Calculated properties

Task: estimate the PBEsol result for Ba2InZn in P4/mmm, No. 123.
Answer: elastic Debye temperature 174.9 K

Q: What does PBEsol give for Ca3La2 in R-3m, No. 166 (2 GPa) (remark: without LO-TO splitting)?
A: The highest zone-center phonon frequency is 167 cm-1.

Q: What does optB88-vdW give for Al4ScTa in F-43m, No. 216 (remark: doubtful: it includes the strain energy of another functional's geometry)?
A: The formation energy is -0.35 eV/atom.

Task: estimate the RPA@r²SCAN result for Ca2OTe in P4/mmm, No. 123 (remark: doubtful: the cell and its end members may not have kept one structure).
Answer: energy of mixing from CaO and CaTe in the Fm-3m structure 725.9 meV/atom